Computed values

compound & space group & method & remark & result \\
\hline
Nb$_{2}$SiP & P4mm, tetragonal & PBEsol & without LO-TO splitting & ω$_{max}$(Γ) 365 cm⁻¹ \\
PTeS2 & P1 & rVV10 & - & calculated smallest direct gap 0.849 eV \\